Simulation summary

When an Yb-on-Ag substitution in tetragonal AgInSe2 (in the growth that favours it most) is calculated with r2SCAN+rVV10 with HSE06 band edges (remark: further charges may be stable), the formation energy with Fermi level at valence band top (charge +2) is 0.45 eV and the formation energy with Fermi level at valence band top (charge +1) is 0.32 eV. When the (001) surface of BaCuScTe3 in Cmcm (ending in half a plane of BaCuTe over Te) is calculated with r2SCAN+rVV10, the surface energy is 0.62 J/m². When a native Br interstitial in Cs2RbGe2Br7 in C2/m is calculated with r2SCAN+rVV10 with HSE06 band edges (remark: further charges may be stable), the unpaired electrons (charge 0) is 1 and the unpaired electrons (charge -1) is 0.00. When a random alloy of W0.65Pt0.35Se2 in P63/mmc is calculated with r2SCAN+rVV10 (remark: The cell didn't keep the structure that is given, since its atoms moved up to 1.4 Å from their sites, so its values are those of a distorted form), the volume is 22.1 Å³ per atom. We ran r2SCAN with HSE06 band edges on a Se vacancy in Cu3PSe4 in I-42m (in the growth that favours it most) (remark: further charges may be stable) and found that its formation energy with Fermi level in mid gap is 1.21 eV. When the (010) Ca2MnNbO6 surface in P2_1/c (top layer 2 O, then Ca) is calculated with r2SCAN, the surface energy is 1.12 J/m². When an As-on-S substitution in NbS4 in C2/c (site 8f at 0.25 0.44 0.56) is calculated with HSE06, the transition level above valence band (0/-1) is 0.77 eV and the transition level below conduction band (0/-1) is 0.84 eV. We ran r2SCAN with HSE06 band edges on a N-on-O substitution in MgPdPt2O6 in Cmmm (site 8p at 0.21 0.37 0) and found that its unpaired electrons (charge +1) is 0.00, its unpaired electrons (charge 0) is 1 and its unpaired electrons (charge -1) is 0.00. We ran r2SCAN on a random alloy of Zn0.75Ni0.25O in P6_3mc and found that its energy of formation is -1.43 eV per atom. When a neutral B vacancy in c-BN (B-rich) is calculated with r2SCAN, the defect formation energy is 7.94 eV. We ran DD-RSH-CAM on an In-on-Zn substitution in ZnS in P3m1 (site 1b at 1/3 2/3 0.38) (remark: further charges may be stable) and found that its transition level above valence band (+1/-1) is 3.63 eV and its transition level below conduction band (+1/-1) is 0.47 eV. When In on Ga's site next to Si on Ga's site in wurtzite GaN in P63mc is calculated with HSE06, the binding energy (positive if they attract) (Fermi level at the valence band's top) is 0.09 eV, the binding energy (positive if they attract) (Fermi level at mid-gap) is 0.09 eV, the binding energy (positive if they attract) (Fermi level at the conduction band's bottom) is 0.09 eV and the binding energy (positive if they attract) (between neutral defects) is 0.09 eV. We ran HSE06 on the (101) C10H12CdN4O4 surface in P-1 (top layer OH (out of C2O2N2H4), then C (out of CH), C and H, from the bulk band edges) and found that its ionization potential is 6.89 eV. When a Nb vacancy in KNb3O8 in Cmcm (site 4c at 0 0.76 0.25) is calculated with r2SCAN with HSE06 band edges, the transition level above valence band (0/-1) is 1.33 eV, the transition level below conduction band (0/-1) is 2.79 eV, the transition level above valence band (-1/-2) is 2.59 eV and the transition level below conduction band (-1/-2) is 1.53 eV. When a pair made of a P-on-Ge substitution and a Si-on-Ge substitution in α-quartz GeO2 is calculated with HSE06, the net spin moment (charge +1) is 0 μB. When the (010) InV2O6 surface in C2 (top layer InO2, then V, from the bulk band edges) is calculated with r2SCAN+U, the ionization potential is 5.34 eV. We ran r2SCAN+rVV10 with HSE06 band edges on a Ta-on-Mo substitution in 3R-MoTe2 in R3m (in the growth that favours it most) and found that its formation energy with Fermi level in mid gap is -0.19 eV. When the (20-1) brannerite-type ZnV2O6 surface (top layer O, then V, from the bulk band edges) is calculated with r2SCAN, the electron affinity is 6.32 eV. When diffusion of the Sn_Zn-V_Zn complex in zinc-blende ZnSe in F-43m (neutral) is calculated with r2SCAN, the migration barrier (in all three dimensions) is 1.34 eV and the top of the highest hop in which the guest moves is 1.27 eV. We ran r2SCAN+rVV10 on BaMnSi in Cmcm and found that its net moment is 0.00 μB per atom. When the (112) PaCl4 surface in I4_1/amd (top layer Cl, then Cl and Pa) is calculated with r2SCAN+rVV10, the outer atoms move out from slab middle (Cl) is -0.01 Å. When a Ca vacancy in NaCaSiO3(OH) in P2_1 is calculated with r2SCAN with HSE06 band edges, the zero phonon line (electron capture at charge -1) is 3.57 eV, the relaxation energy (electron capture at charge -1) is 1.25 eV, the mean phonon energy (electron capture at charge -1) is 95 meV, the lower bound on the Huang Rhys factor (electron capture at charge -1) is 13.1, the classical barrier to nonradiative capture (electron capture at charge -1) is 1.09 eV and the emission peak if radiative (electron capture at charge -1) is 2.33 eV. We ran r2SCAN on the (110) L21 Co2ZnGe surface (top layer Co2ZnGe, then Co2ZnGe) and found that its surface energy is 1.49 J/m². We ran r2SCAN+rVV10 with HSE06 band edges on a Li-on-Cd substitution in Cd2ZnTe2Se in Cmc2_1 and found that its transition level above valence band (0/-1) is 0.06 eV and its transition level below conduction band (0/-1) is 1.69 eV.